[r2SCAN+U] NiGaTeO6 (space group P-31c): nearest neighbours (Te–O) = 1.93 Å, nearest neighbours (Ga–O) = 1.98 Å, nearest neighbours (Ni–O) = 2.09 Å
[r2SCAN+rVV10] C12H10O2S2 (space group P21/c): electrons per atom (filled shells, C 2p) = 2.8, band centre from the valence band top (filled shells, C 2p) = -4.63 eV, electrons per atom (filled shells, H 1s) = 0.7, band centre from the valence band top (filled shells, H 1s) = -5.31 eV, electrons per atom (filled shells, O 2p) = 4.6, band centre from the valence band top (filled shells, O 2p) = -3.45 eV
[r2SCAN+U] MgMn4O8 (space group Pc): mean electron effective mass = 1.20 electron masses
[r2SCAN] Ni4IrPt4 (space group I4/mmm): absorption of a small sphere in water (400 to 700 nm) = 12 μm²/μm³, absorption of a small sphere in water (700 to 1350 nm) = 2.8 μm²/μm³
[r2SCAN+rVV10] HfNTe (space group Pmmn): interband ε2 (3 eV) = 1.0, interband ε2 (5 eV) = 7.0
[r2SCAN] Ag2Mg2AsO6 (space group C2/m): elastic constant (C11) = 218 GPa, elastic constant (C12) = 62.3 GPa, elastic constant (C13) = 39.8 GPa, elastic constant (C22) = 210 GPa, elastic constant (C23) = 34.4 GPa, elastic constant (C33) = 252 GPa
[r2SCAN] ZrAu2Zn2 (space group Cmcm): formation energy = -0.39 eV per atom
[r2SCAN+U] gamma-Na2UF6: nearest neighbours (U–F) = 2.21 Å, nearest neighbours (Na–F) = 2.38 Å
[r2SCAN+rVV10] KBeGaCl4 (space group P21/m): calculated least direct gap = 4.84 eV
[HSE06] Ba(N3)2 (space group P21/m): calculated least direct gap = 5.09 eV, calculated band gap with spin-orbit coupling = 5.09 eV
[r2SCAN+rVV10] YScBiSe (space group R3m): electrons per atom (filled shells, Y 4d) = 2.1, electrons per atom (filled shells, Sc 3d) = 1.8, band centre from the Fermi level (filled shells, Sc 3d) = -2.51 eV, electrons per atom (filled shells, Bi 6s) = 1.6, band centre from the Fermi level (filled shells, Bi 6s) = -10.88 eV, electrons per atom (filled shells, Bi 6p) = 3.8
[r2SCAN] Ta2MnAl3 (space group P63/mmc): largest spin moment within a sphere = 2.97 μB, best other order less best altermagnet = -47 meV per magnetic atom
[r2SCAN+rVV10 shifted to the HSE06 gap] C8H24Ge2InP (space group P-1): refractive index at 589 nm (at 37° from b) = 1.78, refractive index at 589 nm (at 52° from a) = 1.79, refractive index at 589 nm (at 48° from a) = 1.80
[r2SCAN] Pd7Cu4Sn (space group P-3m1): reflectance (450 nm) = 54 %, reflectance (550 nm) = 60 %, reflectance (633 nm) = 64 %, reflectance (650 nm) = 65 %
[HSE06] Cs2Zn(SO4)2·6H2O (space group P21/c): calculated band gap = 6.76 eV
[r2SCAN+U shifted to the HSE06 gap] YFeF6 (space group Fm-3m): refractive index at long wavelengths = 1.42, electronic permittivity = 2.02, refractive index at 589 nm = 1.43, Abbe number = 53, onset of direct absorption at 1 per μm = 5.74 eV, calculated onset above band gap = 0.05 eV